Simulation summary

Si2N2O [Cmc21], Cl substituting for O, 1 in 6 / PBE+D3(BJ) (remark: doubtful: it includes the strain energy of another functional's geometry) / energy of substitution: 6.07 eV
tetragonal Ca2Au2Pb [No. 127], As_Pb defect, site fraction 1/6 / MACE-MPA-0 (machine-learned potential) / energy of substitution: -0.13 eV
montroydite (HgO) [Pnma], N substituting for O, 1 in 16 / r2SCAN+D3(BJ) / energy of substitution: 3.55 eV
rhombohedral BiSbSeTe2 [No. 160], As_Se defect, site fraction 1/7 / DFT-LDA (remark: doubtful: it includes the strain energy of another functional's geometry) / energy of substitution: 1.13 eV
tetragonal MoCoAl2 [No. 123], Rh_Mo defect, site fraction 1/8 / GGA-PBE / energy of substitution: -1.30 eV
trigonal Co2AlSi2 [No. 164], Ga_Al defect, site fraction 1/6 / GGA-PBE / energy of substitution: 0.61 eV
trigonal ordered MoS1.25Te0.75 [No. 156], P_S defect (site 1 of 5), site fraction 1/20 / PBE+D3(BJ) / energy of substitution: 1.45 eV
hexagonal LiO, F_O defect, site fraction 1/16 / GGA-PBE (remark: doubtful) / energy of substitution: -1.87 eV
Ca3PbF8 [Cmmm], O substituting for F (next to 3 Ca, 6 F and 1 Pb), 1 in 16 / optB88-vdW (remark: doubtful: it includes the strain energy of another functional's geometry) / energy of substitution: 3.78 eV
orthorhombic Ni2CuSn [No. 38], Pb_Sn defect (site 1 of 2), site fraction 1/8 / PET-MAD-S 1.6 (machine-learned potential) / energy of substitution: 1.11 eV
monoclinic ordered Al0.5Ga0.5As [No. 8], Hg_Ga defect (site 3 of 3), site fraction 1/9 / GGA-PBEsol (remark: doubtful) / energy of substitution: 1.44 eV
tetragonal HfZrSi2O8 [No. 119], Ga_Si defect (site 2 of 2), site fraction 1/6 / DFT-LDA (remark: doubtful: it includes the strain energy of another functional's geometry) / energy of substitution: 6.15 eV
trigonal In2GaP3 [No. 156], Pb_In defect (site 2 of 2), site fraction 1/8 / GGA-PBE (remark: doubtful: it includes the strain energy of another functional's geometry) / energy of substitution: 1.44 eV
monoclinic NbAsP [No. 12], Se_P defect, site fraction 1/12 / r²SCAN (remark: doubtful: it includes the strain energy of another functional's geometry) / energy of substitution: 0.05 eV
TiSSe, P substituting for Se in a sheet, 1 in 12 / GGA-PBE / energy of substitution: 1.58 eV
trigonal W2Mo2S7Te [No. 156], P_S defect (site 1 of 7), site fraction 1/21 / PET-OMat-S+D3(BJ) (machine-learned potential) / energy of substitution: 1.53 eV
Pt2Si3 [P63/mmc], Fe substituting for Pt, 1 in 12 / SevenNet-0 (machine-learned potential) / energy of substitution: 0.10 eV
cubic Sn3PbSe4 [No. 221], In_Sn defect, site fraction 1/12 / DFT-LDA (remark: doubtful: it includes the strain energy of another functional's geometry) / energy of substitution: 0.17 eV
trigonal Pd6GeSi2 [No. 143], Bi_Si defect (site 1 of 2), site fraction 1/6 / r²SCAN (remark: doubtful: it includes the strain energy of another functional's geometry) / energy of substitution: 1.73 eV
AlBN2 [P3m1], Fe substituting for Al, under -1.6% of biaxial strain in the (0001) plane, 1 in 9 / GGA-PBE (remark: doubtful: it includes the strain energy of another functional's geometry) / energy of substitution: 3.77 eV
orthorhombic SiPBr [No. 46], S_Br defect, site fraction 1/10 / DFT-LDA (remark: doubtful: it includes the strain energy of another functional's geometry) / energy of substitution: 0.48 eV
triclinic MgSi [No. 2], Zn_Mg defect (site 2 of 3), site fraction 1/18 / RPBE+D3 (remark: doubtful: it includes the strain energy of another functional's geometry) / energy of substitution: 0.77 eV
cubic WO3 [No. 204], Mo_W defect, site fraction 1/8 / PET-MAD-S 1.6 (machine-learned potential) / energy of substitution: 1.41 eV
tetragonal ZrO2, P_O defect, site fraction 1/16 / RPBE (remark: doubtful: it includes the strain energy of another functional's geometry) / energy of substitution: 8.07 eV
trigonal ordered CuCl0.75Br0.25 [No. 156], S_Cl defect (site 3 of 3), site fraction 1/12 / PBE+D3 (remark: doubtful: it includes the strain energy of another functional's geometry) / energy of substitution: 0.10 eV
monoclinic Nb3Al8 [No. 12], Ge_Al defect (site 2 of 4), site fraction 1/24 / r²SCAN (remark: doubtful: it includes the strain energy of another functional's geometry) / energy of substitution: 0.28 eV
tetragonal Ti4Nb3Al9 [No. 123], substitutional vanadium on the Ti site (site 3 of 3), site fraction 1/8 / PET-MAD-S 1.6 (machine-learned potential) / energy of substitution: 0.73 eV
rhombohedral ordered Sc0.5In0.5N [No. 166], O_N defect, site fraction 1/14 / GGA-PBEsol / energy of substitution: -1.79 eV
W2C [P-31m], S substituting for C (site 2 of 2), 1 in 9 / PET-MAD-S 1.6 (machine-learned potential) / energy of substitution: 2.49 eV
w-BN [P63mc], C substituting for N, 1 in 18 / RPBE (remark: doubtful: it includes the strain energy of another functional's geometry) / energy of substitution: 3.86 eV
Ga4TeSe2S [P3m1], Sb substituting for Se (site 1 of 2), 1 in 8 / PBEsol+D3(BJ) (remark: doubtful: it includes the strain energy of another functional's geometry) / energy of substitution: 1.86 eV
orthorhombic CdInAlO4 [No. 74], P_O defect (next to 1 Al, 1 Cd and 2 In), site fraction 1/16 / RPBE (remark: doubtful: it includes the strain energy of another functional's geometry) / energy of substitution: 5.65 eV